Simulation summary

Zn2Sr2As3 (C2/m); r2SCAN; electron mass (along b) 0.19 m_e; electron mass (at 2° from the normal to the ab plane) 0.23 m_e; electron mass (at 2° from a) 0.98 m_e
C18H6Mg3O12 (R-3); r²SCAN+rVV10; electron mass (in the ab plane) 4.1 m_e; electron mass (along c) 7.4 m_e